Simulation summary

c-Si, Au at a substitutional site next to the vanadium interstitial, charge +1, spin 1/2, about C2v symmetry, nucleus: V with 9 Si at 2.43 to 2.77 Å and 1 Au at 2.75 Å, part of the defect and with the most spin by r2SCAN on HSE06 geometries (remark: not checked against measurements; the ground state is unsure; may be spin-contaminated) → quadrupole coupling eQVzz/h of ⁵¹V 3.61 MHz
4H-SiC (space group P6_3mc), vanadium substitutional on Si next to a C-site vacancy, 4H polytype, charge +2, spin 1/2, on the hexagonal site of C and the quasi-cubic site of Si, about Cs symmetry, nucleus: V with 3 C at 1.93 to 2.06 Å, part of the defect and with the most spin by DD-PBE0 on HSE06 geometries (remark: not checked against measurements) → quadrupole coupling eQVzz/h of ⁵¹V 4.75 MHz